the elementary step MoCl4* → MoCl3* + Cl* on Cl-covered Mo(110) with 8.0 preadsorbed Cl atoms per nm² (in-plane cell area 1.12 nm²) was studied in harmonic transition-state theory on rev-vdW-DF2 (remark: this method missed its lab check on clean surfaces' barriers; the barrier may be far too high, as the path may not begin at the reactant's lowest pose; any barrier to entering the layer is left out; may be too fast, as any rise to the separated fragments isn't counted), where its log10 of the reactive sticking coefficient at 300 °C, neglecting site blocking by the layer equals -4.5.
the reaction Rh(acac)3* → Rh(CH3C(O)CHC(CH2)O)(acac)2* + H* on Rh(111) precovered with 5.1 H per nm² (1.57 nm² cell, acac: acetylacetonate) was studied in harmonic transition-state theory on rev-vdW-DF2 (remark: this method missed its lab check on clean surfaces' barriers; any barrier to entering the layer is left out; may be too fast, as any rise to the separated fragments isn't counted), where its log10 of the reactive sticking coefficient at 300 °C, neglecting site blocking by the layer equals 0.0.
Within harmonic transition-state theory on rev-vdW-DF2, Si2H6* decomposition to SiH3SiH2* and H* on the (0001) face of ruthenium carrying 1.9 acetylacetonate groups per square nanometer (1.59 nm² cell, acac: acetylacetonate) (remark: this method missed its lab check on clean surfaces' barriers) is found to have a log10 of the reactive sticking coefficient at 300 °C, neglecting site blocking by the layer of 0.0.
Ir(acac)3* → Ir(acac)2* + acac* on O-precovered Ir(111) (5.0 O/nm²) (1.61 nm² cell, acac: acetylacetonate) was studied in harmonic transition-state theory on rev-vdW-DF2 (remark: this method missed its lab check on clean surfaces' barriers; any barrier to entering the layer is left out; DFT didn't follow the whole path; may be too fast, as any rise to the separated fragments isn't counted), where its log10 of the reactive sticking coefficient at 300 °C, neglecting site blocking by the layer equals -5.0.
Within harmonic transition-state theory on optB88-vdW//rev-vdW-DF2, the reaction H2* → 2 H* on Si-terminated tetragonal MoSi2(112) precovered with 16.9 Si per nm² (in-plane cell area 1.24 nm²) (remark: the same calculation in rev-vdW-DF2 missed its lab check on clean surfaces' barriers; the layer has a lower arrangement that the search missed; the surface itself rearranges; counts from the reactant's rearranged layer) is found to have a reactive sticking coefficient at 300 °C (log10) of -7.8.
Within harmonic transition-state theory on rev-vdW-DF2, the reaction TiCpCl3* → Ti(cyclo[CCHCHCHCH])Cl3* + H* on Si-terminated C54-TiSi2(111) precovered with 7.3 CH3 per nm² (in-plane cell area 1.36 nm²) (remark: this method missed its lab check on clean surfaces' barriers; the surface itself rearranges; counts from the reactant's rearranged layer; the top may be too high, as its layer is in a higher form than the reactant's; may include a further rebuilding of the surface; may be too fast, as any rise to the separated fragments isn't counted) is found to have a log10 of the reactive sticking coefficient at 300 °C, neglecting site blocking by the layer of -18.5.
Si3H8(ads) → SiH3SiH2SiH2(ads) + H(ads) on CoSi(100) with mixed Co/Si termination was studied in harmonic transition-state theory on rev-vdW-DF2 (remark: this method missed its lab check on barriers; it probably has a faster way to split; no saddle was found on the path), where its reactive sticking coefficient at 300 °C (log10) equals 0.0.